The reaction O-H* + O-Al(acac)2* → (O)2Al(acac)* + Hacac (later ligand exchange; following O-H* + Al(acac)3 → O-Al(acac)2* + Hacac; the grafted Al is bonded to one O of the surface) on amorphous SiO2 with 4.1 OH per nm² (1.45 nm² cell) was studied in r2SCAN+rVV10 (remark: this method missed its lab check on barriers; may be largely strain; one patch of a glass that a learned potential made), where its reaction barrier equals 1.36 eV, its E(TS) − E(adsorbed products) equals 0.28 eV and its overall barrier for reaction and desorption, taken as the largest uphill energy difference from any earlier to any later state equals 1.91 eV.